compound; space group; case; theory; volume per atom [Å³ per atom]
Nb₄CN₃; No. 164; +1.5% uniaxial strain along [0001]; SevenNet-0 (machine-learned potential); 11.4
GeSi₅C₆; No. 156; -; GFN1-xTB (tight binding); 11.4
W2SeTe3; Pm; -1.5% uniaxial strain along [010]; r2SCAN+D3(BJ); 24.8
NbSeTe; No. 186; -; PBE+D3(BJ); 23.5